Computed values

DFT (LDA) run on ZnSnP2 (#39) finished: E − E(I-42d ordering) = 26.39 meV/atom
PET-OMat-S (machine-learned potential) run on AgGaTe2 (#31) finished: E − E(I-42d ordering) = 55.25 meV/atom